First-principles data

With r²SCAN+rVV10, we obtain for rock salt Al0.67Sc0.33N with As on 4.17% of the anion sites (stress-free, one quasi-random Al32Sc16N46As2 cell) a cell volume normalised by the number of cation sites of 19.70 Å3. Calculations on polar orthorhombic Hf0.25Zr0.75O2 (space group 29) with a cation-site Si fraction of 3.12% (stress-free, one quasi-random Zr24Hf7SiO64 cell) with r²SCAN+rVV10 yield a cell volume normalised by the number of cation sites of 33.61 Å3 and a ⟨δ_polar⟩ of the anions from fluorite sites of 0.259 angstrom. Calculations on polar orthorhombic (Pca21) Hf0.5Zr0.5O2 with Zn on 3.12% of the cation sites and W on 3.12% of the cation sites (stress-free, one quasi-random Hf15Zr15ZnWO64 cell, uniform polarization reversal with oxygen crossing the cation planes, through Pbcm) with r²SCAN+rVV10 yield a volume per cation at the transition state of 32.58 Å3 and a theoretical energy gap (at the transition state) of 2.69 eV. With r²SCAN+rVV10, we obtain for vacancy-compensated In-doped Pca2₁ ZrO2, In on 6.25% of cation sites and vacancies on 1.56% of O sites ((111) film at +2% biaxial strain, one quasi-random Zr30In2O63 cell, uniform polarization reversal with the polar and spacer layers swapping roles) a volume per cation at the transition state of 34.64 Å3 and a theoretical energy gap (at the transition state) of 4.03 eV.